Compound & Symmetry & Case & Method & Remark & Result \\
\hline
α-quartz silicon dioxide & P3$_2$21 & vacancy–B complex (Vac$_{\mathrm{O}}$–B$_{\mathrm{Si}}$), charge 0, C1 symmetry, local vibrational mode: the 2nd highest of 4 & RPBE at r²SCAN's lattice & its lab check passed, but had no case like this & harmonic vibrational frequency 1298 cm-1 \\
H-terminated Si(100)-(2×1) (one H per dimer atom) & - & band of the wag of CH2 bonded to two C (one mode per cell) at the reacting site after the step Si-H* + Si(nPr)(OMe)3 → Si-Si(nPr)(OMe)2* + MeOH, 1.2 nm² cell & GGA-PBEsol & the product may have lower forms & harmonic frequency 1299 cm-1 \\